Calculated properties

## AlPdY2 in P4/mmm
r2SCAN meta-GGA results
interband ε2 (3 eV): 10
interband ε2 (5 eV): 7.9

## GaRu3Ta2 in P4/mmm
r2SCAN meta-GGA results
interband ε2 (3 eV): 26
interband ε2 (5 eV): 14

## Ga3InPd4Ba2 in P-4m2
r2SCAN meta-GGA results
interband ε2 (3 eV): 6.1
interband ε2 (5 eV): 5.5

## ZrMnGa2 in P4/mmm
r2SCAN meta-GGA results
interband ε2 (0.5 eV): 49
interband ε2 (0.75 eV): 44
interband ε2 (1 eV): 43
interband ε2 (1.25 eV): 30
interband ε2 (1.5 eV): 26
interband ε2 (2 eV): 19

## ZnCuZrMg in F-43m
r2SCAN meta-GGA results
interband ε2 (3 eV): 8.8
interband ε2 (5 eV): 12

## Ga2SrSi2 in I4/mmm
r2SCAN meta-GGA results
interband ε2 (3 eV): 27
interband ε2 (5 eV): 6.9

## Ir6WTi in P-6m2
r2SCAN meta-GGA results
interband ε2 (3 eV): 38
interband ε2 (5 eV): 13

## PdPt2Ag in P4/mmm
r2SCAN meta-GGA results
interband ε2 (0.5 eV): 98
interband ε2 (0.75 eV): 65
interband ε2 (1 eV): 38
interband ε2 (1.25 eV): 32
interband ε2 (1.5 eV): 26
interband ε2 (2 eV): 17